At the DFT (r2SCAN) level, AgFe4Hf (F-43m) shows a C44 of 100.8 GPa, a highest spin magnetic moment among all atomic sites of 2.626 μB, a Poisson's ratio νH in the Hill approximation of 0.268, a polycrystalline longitudinal sound velocity of 5.128 km/s, an aggregate shear-wave velocity VS of 2.888 km/s and a Debye temperature (elastic) of 396.3 K.
At the SevenNet-0 (machine-learned potential) level, SnIn2PbO6 (R-3) shows a C44 of 22.09 GPa, a Poisson's ratio νH in the Hill approximation of 0.306, a polycrystalline longitudinal sound velocity of 4.463 km/s, an aggregate shear-wave velocity VS of 2.361 km/s and a Debye temperature (elastic) of 309.4 K.
According to MACE-MPA-0 (machine-learned potential), AgNi2Sc3 (P4/mmm) (at the lattice parameters of Sc3Pd2Ag) has a C44 of 28.48 GPa, a Poisson's ratio νH in the Hill approximation of 0.284, a polycrystalline longitudinal sound velocity of 4.503 km/s, an aggregate shear-wave velocity VS of 2.475 km/s and a Debye temperature (elastic) of 308.1 K.
According to PET-OMAD-S (machine-learned potential), ScHfAs (P4/nmm) has a C44 of 50.88 GPa, a Poisson's ratio νH in the Hill approximation of 0.300, a polycrystalline longitudinal sound velocity of 4.352 km/s, an aggregate shear-wave velocity VS of 2.326 km/s and a Debye temperature (elastic) of 287.8 K.